DFT results

Formula & Space group & Case & Functional & Surface energy [J/m2] \\
\hline
Ca$_5$Ag$_2$Bi & I4/mcm & (102) slab & r²SCAN & 0.58 \\